Computed values

At the r2SCAN level, a freestanding 1.17-nm-thick (110)-oriented thin film of cubic Nb (niobium) in Im3̄m (thickness: 5 atomic layers, top-side adsorbate: ordered H at 6.4 atoms/nm², temperature: 300 K, transport direction: [11̄1̄], partitioning: atomic-sphere projection) shows a relative contribution of adsorbed hydrogen to the ballistic conductance of 0.1 %, a ballistic conductance projected onto layer 1 from the top, normalized to the total of 19.5 %, a ballistic conductance projected onto layer 2 from the top, normalized to the total of 17.7 %, a ballistic conductance projected onto layer 3 from the top, normalized to the total of 22.0 %, a ballistic conductance projected onto layer 4 from the top, normalized to the total of 17.9 % and a ballistic conductance projected onto layer 5 from the top, normalized to the total of 22.8 %.
According to rev-vdW-DF2//r2SCAN+rVV10, the reaction HBr(g) → HBr(surface, split or whole) on rearranged form of bare monoclinic ZrO2(001), after adsorbing 2.8 HBr per nm² (1.07 nm² cell) (remark: not checked against measurements; a rebuilt layer, which a real surface needn't reach) has a mean energy of reaction for building up this coverage from zero of -1.89 eV and an incremental reaction energy, averaged from 0.9 per nm² up to this coverage of -1.55 eV.
At the r2SCAN+rVV10 level, the band of the Si-O stretch of OH bonded to Si (mixed with the motion of the slab's own bonds; bend of OH bonded to Si; the higher in wavenumber of 2 such; 4 modes per cell) at the reacting site before the step Ga-O-H* + HfCl4 → Ga-O-HfCl3* + HCl (earlier: GaMe3 binds at O-H and loses Me as CH4, then H2O replaces the grafted group's Me with OH, releasing CH4 (twice)) on low-cristobalite SiO₂(101) (single-silanol coverage: 4.9 nm⁻²) (lateral cell size 1.6 nm²) (remark: not checked against measurements) shows an IIR per cell (E ⊥ surface) of 55 km/mol.
According to ωB97M-V/SMD//B3LYP-D4, TaO(OH)₂–OTaO(OH)₂ + H₃O⁺(aq) (Ta–O acid hydrolysis, Ta₂O₅ cluster model) (hydrolysis reaction, 2 additional explicit waters, etchant concentration 1 mol/L) (remark: this method missed its lab check; rough, as its top isn't a saddle; the metal has fewer neighbors than in many solids, so may react far more easily than its film; the metal may hold too few waters; ωB97M-V's barriers on metals are below measured ones; forms with a further bridge, which can be much lower, were left out) has a ΔG‡ at 25 °C (maximum rise in G from the reactants or any prior minimum) of 55.8 kJ/mol and a log₁₀(k_TST/s⁻¹) per bond (25 °C, [etchant] = 1 M) of 3.0.
According to HSE06, interstitial Si near the interface of Si4O5N2 on Si(001) (1.6 Å on the Si side of interface 1, coordinated by 5 Si at charge +2 and by 4 Si at charge -1) (remark: one site in one model; shallow levels aren't counted; the defect moves or rebonds away from this site; its depth differs with its charge) has a stable defect charge at EF − EV = 0, with EV that of Si of 2 e and a stable defect charge at the n-type limit of the Si gap (EF = E_CBM) of 0.00 e.
According to HSE06 ΔSCF on r2SCAN+rVV10 geometries, a Cl atom (bonded to Si; accepting an H bond from O) of intact adsorbed SiMe2Cl2 on hydroxylated m-HfO₂(1̄11) slab with 2.3 singly coordinated and 2.3 bridge-bonded OH groups per nm² of surface (coverage 0.76 × 10¹⁴ cm⁻²) (remark: its lab check passed, but had no case like this; partly dissociated, with a bond stretched by over 18%; at best metastable, as a reacted form is lower) has an EB(Cl 2p3/2) (adsorbate-free surface E_vac = 0, calibrated to one experimental line) of 204.12 eV.
At the LAK on r2SCAN geometries level, an O atom (bonded to 2 In and 2 Ga; to 1 In and 2 Ga without the defect; 2.62 Å from the defect) at an O vacancy holding two H (charge 0; as two H on metals; the missing O was bonded to 2 In and 2 Ga; nearest metals Ga at 1.6 Å, Ga at 1.9 Å, In at 2.9 Å, In at 3.4 Å and In at 3.5 Å) in amorphous mixed oxide of indium, gallium and zinc in the atomic proportions 3:2:1 (remark: such values missed their lab check; a learned potential made the glass; includes a lasting rearrangement of the glass) shows a ¹⁷O quadrupole coupling constant (C_Q) of -3.21 MHz.
At the r2SCAN level, an In atom (bonded to 5 O; 3.92 Å from the defect) at an O vacancy holding two H (charge 0; as two H on metals; the missing O was bonded to 3 In and 1 Zn; nearest metals In at 2.1 Å, In at 2.1 Å, Zn at 2.3 Å, In at 2.5 Å and Zn at 2.9 Å) in amorphous mixed oxide of indium, gallium and zinc in the atomic proportions 3:1:1 (remark: not checked against measurements; a learned potential made the glass; with the core hole its sign may differ) shows an initial-state contribution to the In 1s binding energy shift from the average over In atoms in the defect-free film of 0.49 eV and an In 1s BE shift (initial state only, same atom, defective minus pristine) of 0.27 eV.
At the PBEsol on rescaled r2SCAN geometries level, brittle cleavage along a (0001) sheet of Co solutes occupying Ru lattice sites in hexagonal Ru (ruthenium) in P6₃/mmc (Γ_Co = 15.79 nm⁻² (1 per primitive 2D cell), cell charge q = 0, cleaved between atomic planes spaced by 2.13 Å) (remark: not checked against measurements) shows a relaxed W_sep (total for the two surfaces) of 5.48 J m⁻².
According to TASK, a Ga dangling bond (backed by three N) with Mg in place of the Ga near the interface of Si3N4 on the polar faces of GaN (0.6 Å into the GaN from interface 1, the Ga face, (0001), of GaN against Si3N4) (remark: one site in one model; shallow levels aren't counted; the defect moves or rebonds away from this site) has a thermodynamically stable charge state for EF at the GaN valence band maximum of 0.00 e and a stable defect charge state at EF = EC of GaN of -2 e.
At the binary-encounter-Bethe (BEB) theory on G0W0 levels//ωB97X-D3(BJ) level, gaseous GeMe2Br2 (name: dibromodimethylgermane) (remark: not checked against measurements) shows a total electron ionization cross section at 12 eV of 0.863 Å², a total electron ionization cross section at 15 eV of 3.45 Å², a total electron ionization cross section at 20 eV of 8.06 Å², a total electron ionization cross section at 30 eV of 13.9 Å², a total electron ionization cross section at 50 eV of 17.9 Å² and a total electron ionization cross section at 70 eV of 18.3 Å².
At the optB88-vdW on rev-vdW-DF2 geometries level, an ordered monolayer of the amine C10H6F17N (R-NH2 → RNH2*, R = 1H,1H,2H,2H-perfluorodecyl) on bare GaN(101̄0) surface (remark: not checked against measurements; a small difference, which magnifies errors; at one density or more, protons moved, so the layer isn't quite the equation's product) shows a reaction energy ΔEr per molecule inserted into the monolayer (from 2.03 to 2.43 molecules/nm², negative if downhill) of -3.3 eV and a reaction energy ΔEr per molecule inserted into the monolayer (from 2.43 to 3.04 molecules/nm², negative if downhill) of -3.1 eV.
At the r2SCAN on HSE06 geometries level, a nearest-neighbor Ge_Al–Zr_Al pair in wurtzite aluminum nitride in P6₃mc (charge +1, spin 1/2, about Cs symmetry, nucleus: Zr with 5 N at 2.04 to 2.71 Å, part of the defect and with the most spin) (remark: hardly checked against measurements for such a metal; this charge is never the stable one; the orbital term is left out, and may be large; the isotropic part lacks core polarization; in a test radical the isotropic part was over 25% off the all-electron value) shows a Zr-91 spin-dipolar hyperfine constant A_dip (A∥ = A_iso + 2A_dip) of 17.9 MHz.
According to r2SCAN+rVV10, the reaction O(surface) + 2 HF(g) → 2 F(surface) + H2O(g) on rutile SnO₂ with 1.6 substitutions per nm² (2 F for one O) on its originally clean (110) facet (lateral cell area of 1.29 nm²) (remark: not checked against measurements; sensitive to the slab's thickness) has a mean energy of reaction for building up this coverage from zero of -2.24 eV and an incremental reaction energy, averaged from 0.8 per nm² up to this coverage of -2.30 eV.
At the PBEsol on rescaled r2SCAN geometries level, P migration by the interstitial mechanism in Ni3Si in Pm-3m (on the way P takes a site of Ni and pushes that atom out) (remark: not checked against measurements; the small cell strains the interstitial, raising its energy; the small cell strains the saddle, raising its energy; one hop wasn't confirmed by a DFT saddle, so a barrier may be higher) shows a migration barrier for 3D diffusion without ZPE correction of 0.51 eV and a ZPE-corrected 3D migration barrier (ZPE from r2SCAN) of 0.48 eV.
According to r2SCAN+rVV10, the reaction CH3* → CH2* + H* (decomposition of an adsorbed fragment; the group's H moves to a surface Ga atom that is two bonds from its site, and its C atom bonds to a surface As atom that is bonded to its site) at two bonded surface atoms (Ga-CH3 and As-H) on otherwise clean (110)-oriented GaAs surface (1.35 nm² slab cell) has a Bader charge of reacting As (TS) of -0.24 e, a Bader charge of reacting C (TS) of -0.38 e and a Bader charge of reacting H (TS) of -0.31 e.
At the r2SCAN+rVV10 level, non-polar orthorhombic (Pbcn) Hf0.5Zr0.5O2 with Al on 6.25% of the cation sites and Ta on 6.25% of the cation sites (clamped to the polar phase's (001) plane at -2% biaxial strain, in its own lowest orientation, one quasi-random Hf14Zr14Al2Ta2O64 cell) (remark: not checked against measurements) shows a smallest pseudocubic lattice constant of 4.898 Å, an intermediate-length cell edge in the pseudocubic setting of 5.147 Å and a longest pseudocubic lattice parameter of 5.644 Å.
According to r2SCAN, an O atom (bonded to 1 Ga and 3 Zn; to 1 Ga and 2 Zn without the defect; 2.59 Å from the defect) at an O vacancy holding two H (charge 0; as two H on metals; the missing O was bonded to 1 In, 1 Ga and 1 Zn; nearest metals Zn at 2.1 Å, Ga at 2.2 Å, In at 2.6 Å, Ga at 2.8 Å and Zn at 3.1 Å) in amorphous mixed oxide of indium, gallium and zinc in the atomic proportions 1:4:1 (remark: such values missed their lab check; a learned potential made the glass) has a ¹⁷O quadrupole coupling constant (C_Q) of -2.47 MHz and a quadrupolar asymmetry parameter ηQ of 0.31.
According to r2SCAN ΔSCF, an O atom (neighbours Ga at 1.90 Å (which has 4 O), In at 2.23 Å (5 O), In at 2.26 Å (6 O), In at 2.28 Å (6 O); 3.59 Å from the defect) at an O vacancy with one H 4.2 Å away (charge -1; as H on metal; the missing O was bonded to 1 In and 2 Ga; the metals nearest to the vacant site are Zn at 1.7 Å, In at 1.8 Å, In at 2.3 Å, In at 2.4 Å and Ga at 3.5 Å) in amorphous mixed oxide of indium, gallium and zinc in the atomic proportions 4:1:1 (remark: not checked against measurements; a learned potential made the glass; metals trap two of the electrons, and in HSE06 such forms are almost never as stable as charge +1; without the cell's charged background, about 0.2 eV higher per unit of positive charge) has a XPS chemical shift ΔEb of the O 1s level relative to its mean in the defect-free film of -0.25 eV.
At the DD-PBE0 on HSE06 geometries level, the Mn_Si defect in 3C-silicon carbide (3C polytype, charge 0, spin 3/2, about Cs symmetry, nucleus: Mn with 4 C at 1.97 to 1.99 Å, part of the defect and with the most spin) shows a local spin population from Voronoi analysis of 3.111 electrons.
At the PW6B95-D3(BJ)//ωB97X-D3(BJ) level, the gas-phase formation of Al(C₂H₅)(CH₃O)₂ and C₂H₆ from Al(C₂H₅)₂(CH₃O) and CH₃OH by protonolysis shows a reaction enthalpy ΔHr (298 K) of -149.2 kJ/mol.
At the PBE0-D3(BJ)/SMD//B3LYP-D4 level, the cleavage of the Si–H bond in SiH₂(OH)-H by aqueous HF (3 additional explicit H₂O, etchant at 1 mol L⁻¹, associative reaction path) (remark: this method missed its lab check) shows a Gibbs free energy of the reactant complex relative to the separated reactants at 25 °C of 14.2 kJ/mol, a ΔGIM relative to the sum of the isolated reactants (adduct intermediate, T = 25 °C) of 49.8 kJ/mol, a ΔG‡ of TS2 (Si–H scission with H transfer, 25 °C) measured from the separated reactants of 56.4 kJ/mol and a G_rel of the product complex (25 °C, reference: infinitely separated reactants) of -71.4 kJ/mol.
At the HSE06 on r2SCAN geometries level, an In atom (with a share of the trapped electrons; neighbours O at 2.13, 2.21, 2.28 and 2.43 Å; H at 2.22 Å; nearest metal In at 2.73 Å; 1.96 Å from the defect) at an O vacancy holding one H (charge -1; as H on metal; the missing O was bonded to 3 In and 1 Ga; nearest metals In at 2.0 Å, Ga at 2.1 Å, In at 2.2 Å, In at 2.2 Å and Zn at 3.3 Å) in amorphous mixed oxide of indium, gallium and zinc in the atomic proportions 3:1:2 (remark: such values missed their lab check, which had only other elements; a learned potential made the glass; it may ionize in a larger cell; metals trap two of the electrons, and in HSE06 such forms are almost never as stable as charge +1) shows a ¹¹⁵In quadrupolar coupling constant C_Q of -376 MHz and a quadrupolar asymmetry parameter ηQ of 0.39.
According to RPBE ΔSCF on r2SCAN+rVV10 geometries, a surface W atom (bonded to 10 W, and to Cl of the adsorbate; level with the adsorbate-free surface's top heavy atom; one of 7 alike) beside reacted NbCl5 (split into Cl2Nb (on W) and 3 × Cl (on W)) on adsorbate-free W(110) (coverage 0.88 × 10¹⁴ cm⁻²) (remark: its lab check passed, but had no case like this; other products may be lower) has a W 4f7/2 binding energy (referenced to the Fermi level, calibrated to one measured line) of 31.26 eV and a W 4f7/2 relative binding energy (substrate line set to zero) of -0.13 eV.